r²SCAN+U and HSE06 run on MnO6SnTe [P321, trigonal] finished: maximum polar-mode LO frequency ωLO = 763 1/cm
DFT-r2SCAN run on berlinite-type GaO4P finished: maximum polar-mode LO frequency ωLO = 1193 1/cm
r²SCAN and HSE06 run on F6MgPdZn [P-31c, trigonal] finished: maximum polar-mode LO frequency ωLO = 550 1/cm
r²SCAN and r²SCAN+rVV10 run on O8SeTe3 [P-1, triclinic] finished: maximum polar-mode LO frequency ωLO = 824 1/cm